Simulation summary

Within revPBE, monoclinic tantalum trichloride in C2/m, #12 (remark: it relaxed far from the starting structure) is found to have a Ta spin moment of 0.00 μB.

Within BLYP, hexagonal TaFe$_2$ in P6$_3$/mmc, #194 is found to have a Ta spin moment of 0.11 μB and a Fe spin moment of 1.59 μB.